DFT results

| Compound | System | Method | Remark | Result |
|---|---|---|---|---|
| clean NiSi(010) surface (indexed in Pnma with b as the shortest axis) | C atom (bonded to H and 2 C, and to Ni of the surface; one of 2 alike) of intact adsorbed CoCp(CO)2, surface coverage 0.89 nm⁻² | r2SCAN ΔSCF on r2SCAN+rVV10 geometries | not checked against measurements; the thin slab distorts; the surface is metastable, as it has a lower form; partly dissociated, with a bond stretched by over 18% | initial-state part of the C 1s shift (relative to C bonded to H, 2 C and Co in gaseous CoCp(CO)2, after adding the adsorbate-free surface's work function) 0.47 eV |
| monoclinic HfO$_{2}$(-111) fluorinated to 18.3 F atoms/nm² | C atom (bonded to O and Co; C-O 1.14 Å, C-Co 1.80 Å; one of 5 alike) of intact adsorbed dicobalt hexacarbonyl tert-butylacetylene, surface coverage 0.76 nm⁻² | r2SCAN ΔSCF on r2SCAN+rVV10 geometries | not checked against measurements; the surface is metastable, as it has a lower form; a bond of the surface opens | initial-state part of the C 1s shift (relative to C bonded to O and Co in gaseous CCTBA, a mean over 5 such atoms) 0.70 eV |
| α-cristobalite SiO$_{2}$ (101) with silanol number α$_{OH}$ = 4.9 nm⁻² (single silanols) | C atom (in C8H17CoN2; bonded to 2 N and C) of the adsorbed product of the step O-H* + Co(iPr-amd)2 → O-Co(iPr-amd)* + HiPr-amd (iPr-amd = N,N'-diisopropylacetamidinato), surface coverage 0.61 nm⁻² | r2SCAN ΔSCF on r2SCAN+rVV10 geometries | not checked against measurements; the product may have lower forms | initial-state contribution to the carbon 1s chemical shift from carbon with 4 bonded hydrogen neighbours in CH$_{4}$ vapour 3.34 eV |
| clean Si(100)-p(2×2) surface with asymmetric dimers | C atom (bonded to H and 2 C; one of 3 alike) of intact adsorbed pyridine, surface coverage 0.85 nm⁻² | r2SCAN ΔSCF on r2SCAN+rVV10 geometries | not checked against measurements | initial-state part of the C 1s shift (relative to C bonded to H and 2 C in gaseous pyridine, a mean over 3 such atoms) 1.85 eV |
| nitrided SiO$_{2}$/4H-SiC (polar faces) | C atom (bonded to 2 H at 1.08 to 1.10 Å and 2 Si at 1.94 to 1.98 Å; bonded to the added H; 0.7 Å into the amorphous SiO2 from the interface at the Si face (0001) of 4H-SiC) at interstitial H (charge 0; spin moment 1 μB; 1.1 Å into the amorphous SiO2 from the interface at the Si face (0001) of 4H-SiC) in a stack | PBEsol ΔSCF on HSE06 geometries | atoms' shifts narrowly missed their lab check; one small model of the interface | C 1s chemical shift due to initial-state effects, relative to the same atom in the defect-free system -0.86 eV; final-state relaxation contribution to the C 1s BE shift vs. the same atom with no defect 0.50 eV |